First-principles data

Compound  Case  Method  Remark  Vertical level for charge -1 → -2 above the VBM of orthorhombic HfO2 [eV]  Reorganisation energy released in charge state -2 after vertical charge transition from -1 [eV]  Mass-weighted displacement ΔQ between charge states -1 and -2 [amu^½ Å]
interstitial O near the interface of orthorhombic HfO2(100) on amorphous SiO2  0.1 Å into the orthorhombic HfO2 from interface 1, bonded to 1 Hf + 1 O at charge +1, bonded to 1 Hf + 1 Si at charge -2  HSE06  one site in one model; a metastable level; this method missed its lab check; includes rebonding  3.93  2.40  6.1